Simulation summary

At the ωB97X-D3(BJ) level, the exchange reaction AlH(CH3)2(g) + SiH2Cl2(g) → AlH(CH3)Cl(g) + SiH2ClCH3(g) shows a reaction entropy at 298 K and 1 bar of 1.3 J/(mol K) and a zero-point contribution to the reaction enthalpy of 4.0 kJ/mol.

According to RPBE//rev-vdW-DF2, H loss from cyclo[CH(O)CHCHCHCHCH]* to the surface, giving cyclo[CCHCH(O)CHCHCH]* + H*, on Ru(0001) has an activation barrier from the adsorbed reactant of 0.92 eV.

At the rev-vdW-DF2 level, P_1 on monolayer MoS2 (remark: not checked against measurements) shows an adsorption energy from the free atom (negative if bound) of -0.927 eV.

According to PBE0-D3(BJ), gaseous Al(C2H5)F2 has a Al-C distance (centre to ligand) of 1.935 Å, a Al-F distance (centre to ligand) of 1.645 Å, an intrinsic atomic orbital charge on the central Al of 1.55 e and a Bader charge on the central Al of 2.44 e.

According to LC-ωPBE-D3(BJ)/SMD//B3LYP-D4, the aqueous cleavage of the Si-F bond of SiH(SiH3)2-F (a cluster model of silicon after a halogen's etch) by acid hydrolysis with H3O⁺ (3 further explicit waters, etchant at 1 mol/L, associative path) (remark: this method missed its lab check; probably too high, as the hydronium must stay beside the bond) has a Gibbs energy of the reactant complex relative to the separated reactants (25 °C) of 34.5 kJ/mol, a Gibbs energy of the intermediate relative to the separated reactants (adduct, 25 °C) of 58.8 kJ/mol, a Gibbs energy of the second transition state relative to the separated reactants (Si-F breaks and 2 H transfers, 25 °C) of 85.9 kJ/mol and a Gibbs energy of the product complex relative to the separated reactants (25 °C) of 62.0 kJ/mol.

According to hybrid DFT (HSE06), the vacancy–vacancy complex (V_Mg–V_O) in MgO (charge +1, spin 1/2, about C4v symmetry, nucleus: O with 5 Mg at 2.02 to 2.06 Å, 3.07 Å from the atom with the most spin, mean of 4 alike) has a net p spin on the atom (in its PAW sphere) of 0.020 electrons.

According to ωB97X-D3(BJ), the transition state of the gas-phase silylation SnCl4 + SiH2Cl2 → Sn(SiHCl2)Cl3 + HCl (singlet path) has a H-Cl distance (forming bond) of 1.63 Å and a H-Cl Mayer bond order (forming bond) of 0.37.

At the rev-vdW-DF2 level, the loss of one Br atom from adsorbed SiH2Br2 to the W(110) surface, leaving SiH2Br* and Br* (remark: it probably has a faster way to split; further bonds break past the saddle) shows a Si-Br distance in the transition state (breaking bond) of 2.78 Å, a magnitude of the transition state's imaginary frequency (rigid slab) of 70 cm-1, a net Bader charge on the adsorbate in the transition state of -0.95 e and a zero-point correction to the forward barrier of -0.06 eV.